Simulation summary

With HSE06 on r²SCAN+rVV10 geometries, we obtain for wurtzite AlN with 16.7% La on the cation sublattice (-3% biaxially strained (0001) film, disorder represented by a single Al$_{40}$La$_{8}$N$_{48}$ SQS, concerted polarization flip through the flat-layered hexagonal structure) a computed band gap (at the transition state) of 2.2 eV.

Calculations on wz-GaN with Sc on 16.7% of all cation sites, added plane by plane to adjacent (0001) layers (no external stress, supercell composition Ga$_{40}$Sc$_{8}$N$_{48}$) with HSE06 (remark: this method missed its lab check) yield a computed band gap (counting any defect levels) of 3.4 eV.

With HSE06 on r²SCAN+rVV10 geometries, we obtain for perovskite (SrTiO$_{3}$)_4 containing 1 substitutional Cd at Sr positions (stress-free, space group Cm) (remark: not checked against measurements) a computed band gap of 3.7 eV.

With DD-PBE0 on r²SCAN+rVV10 geometries, we obtain for anatase-phase TiO$_{2}$ with 1 Ti replaced by Sr and 2 O replaced by F in a cell of 8 formula units (minimum-energy configuration among those examined, no residual stress, sp. gr. P-42m) (remark: not checked against measurements) a computed band gap of 3.7 eV.

Calculations on HfO$_{2}$:Ca (Pca2₁, 3.12% cation-site substitution, 1.56% of O sites vacant for charge balance) (in-plane cell vectors of the polar phase's (111) plane scaled by -3% biaxial strain, own orientation of lowest energy, one special quasi-random Hf$_{31}$CaO$_{63}$ cell) with PBEsol (remark: not checked against measurements) yield a computed band gap (counting any defect levels) of 3.7 eV.

Calculations on antipolar orthorhombic Hf$_{0.5}$Zr$_{0.5}$O$_{2}$ (space group Pbca) with substitutional molybdenum at 12.5% of cation sites and charge-compensating vacancies at 6.25% of cation sites (fully relaxed Zr$_{14}$Hf$_{12}$Mo$_{4}$O$_{64}$ supercell, one special quasi-random structure) with HSE06 on r²SCAN+rVV10 geometries (remark: not checked against measurements) yield a computed band gap (counting any defect levels) of 3.0 eV.

Calculations on HfO$_{2}$:Gd (6.25 cat%) in the monoclinic P21/c phase with compensating V_O on 1.56% of sites (in-plane cell vectors of the polar phase's (111) plane scaled by +3% biaxial strain, own orientation of lowest energy, one special quasi-random Hf$_{30}$Gd$_{2}$O$_{63}$ cell) with HSE06 on r²SCAN+rVV10 geometries (remark: not checked against measurements; 4f levels left out) yield a computed band gap (counting any defect levels) of 5.5 eV.

With HSE06 on r²SCAN+rVV10 geometries, we obtain for polar orthorhombic HfO$_{2}$ (Pca2₁) with N on 3.12% of anion sites, charge-compensated by vacancies on 1.56% of O sites (mechanically free Hf$_{32}$O$_{61}$N$_{2}$ cell, single-domain switching, spacer layers turning polar and polar layers nonpolar) (remark: another path to the same state is lower) a computed band gap (at the transition state) of 4.3 eV.

Calculations on polar orthorhombic (Pca21) HfO2 with Ta on 3.12% of the cation sites and N on 1.56% of the anion sites (stress-free, one quasi-random Hf31TaO63N cell, uniform polarization reversal with the polar and spacer layers swapping roles) with HSE06 on r²SCAN+rVV10 geometries (remark: another path to the same state is lower) yield a computed band gap (at the transition state) of 5.4 eV.

Calculations on tetragonal (P42/nmc) ZrO2 (clamped to the polar phase's (111) plane at -2% biaxial strain, in its own lowest orientation) with HSE06 on r²SCAN+rVV10 geometries (remark: not checked against measurements) yield a computed band gap of 5.7 eV.

Calculations on N-substituted CaTiO$_{3}$ perovskite (2 N replacing O, 1 O vacancy, 8-f.u. cell) (most stable arrangement identified, P1 cell fully relaxed at 0 GPa) with HSE06 on r²SCAN+rVV10 geometries (remark: not checked against measurements) yield a computed band gap of 3.1 eV.

Calculations on polar orthorhombic (Pca21) HfO2 (clamped to the polar phase's (111) plane at -2% biaxial strain, in its own lowest orientation) with r²SCAN+rVV10 (remark: not checked against measurements) yield a computed band gap of 5.0 eV.

With r2SCAN, we obtain for wurtzite GaN with 25% Be and 25% Si on the cation sublattice (fully relaxed Ga$_{24}$Be$_{12}$Si$_{12}$N$_{48}$ supercell, one special quasi-random structure) (remark: the same calculation in HSE06 missed its lab check) a computed band gap (counting any defect levels) of 3.2 eV.

Calculations on tetragonal (P42/nmc) Hf0.5Zr0.5O2 with Gd on 3.12% of the cation sites and F on 1.56% of the anion sites (stress-free, one quasi-random Zr16Hf15GdO63F cell) with HSE06 on r²SCAN+rVV10 geometries (remark: not checked against measurements; 4f levels left out) yield a computed band gap (counting any defect levels) of 5.9 eV.

With r²SCAN+rVV10//rev-vdW-DF2, we obtain for α-PtI$_{4}$ (remark: on a k-mesh that can miss the band edges) a computed band gap of 0.9 eV.

With HSE06 on r²SCAN+rVV10 geometries, we obtain for w-GaN (fully relaxed cell) (remark: this method missed its lab check) a computed band gap of 3.3 eV.